Computed values

compound; space group; theory; magnetic moment [μB/atom]
RuAsTe; P21/c; DFT-HSE06; 0.0